DFT results

crystal	space group	system	functional	remark	result
KPt$_4$Si$_4$	I422, no. 97	-	r2SCAN	-	volume 18.4 Å^3/atom
MgPtGe	P$\bar{6}$2m, no. 189	(30$\bar{3}$2) surface	PBEsol	-	work function Φ 4.07 eV
Sr3AlO4F	I4/mcm	-	an estimate of Ce³⁺'s light (r2SCAN+U ΔSCF and a learned potential's force constants, scaled to measurement)	-	estimated photon energy of 5d → 4f emission from trivalent cerium 3.20 eV
Ti4GeBi2	I4/mcm	-	r2SCAN	-	volume 19.9 Å^3/atom
MgFe$_6$Ge$_6$	P6/mmm, no. 191	(10$\bar{1}$1) surface	r2SCAN	-	work function Φ 4.19 eV
RbCaH$_3$	Pm$\bar{3}$m, no. 221	-	r2SCAN+rVV10	-	ΔE$_f$ -0.52 eV/atom
CsNaS	P63/mmc	-	rev-vdW-DF2	-	ΔE$_f$ -1.11 eV/atom
La$_2$MgIrO$_6$	P2$_1$/c, no. 14	(111) surface	band alignment (HSE06, as a correction to r2SCAN)	about 1.7 eV more on a face of like energy	E$_{CBM}$ − E$_{CBM}$(GaAs) at the HSE06 level -0.07 eV
InTa6C3Se6	P31m	-	r2SCAN	-	ΔE$_f$ -0.77 eV/atom
KY$_3$H$_2$F$_8$	F$\bar{4}$3m, no. 216	-	HSE06	-	theoretical min. direct gap 6.72 eV; density ρ 3.99 g/cm3
AgAu$_2$V$_3$O$_{12}$	C2/c, no. 15	-	r2SCAN	-	elastic shear modulus 17 GPa; elastic modulus 41 GPa
ordered CaHf$_{0.75}$Ti$_{0.25}$O$_3$	R$\bar{3}$, no. 148	-	r2SCAN	-	ΔE$_f$ -3.56 eV/atom
Sc$_4$Hf$_9$S$_{24}$	C2/m, no. 12	-	r2SCAN+rVV10	-	density ρ 5.08 g/cm3; formation energy with respect to competing phases 28 meV/atom; cohesive energy 5.97 eV/atom
ZrNbO$_4$	C2/m, no. 12	-	r2SCAN	-	bulk modulus 182 GPa
Y$_6$MoSb$_2$	P$\bar{6}$2m, no. 189	(21$\bar{3}$0) surface	r2SCAN	-	γ$_{surf}$ 0.95 J m⁻²
Y$_3$Mg$_2$AlSi$_2$O$_{12}$ garnet	I4$_1$/acd, no. 142	-	HSE06	-	theoretical band-gap energy 5.67 eV